First-principles data

an O vacancy with added 2 H near the interface of La-doped HfO2/SiO2 on Si(001) (0.2 Å into the amorphous HfO2 from interface 2, the first interface of SiO2 with HfO2) was studied in HSE (remark: one site in one model; shallow levels aren't counted; the passivant doesn't stay bonded at the defect; its depth differs with its charge), where its thermodynamically stable charge state with the Fermi level at the Si valence band maximum equals 4 e and its equilibrium defect charge for the Fermi level at E$_C$ of Si equals 0.00 e.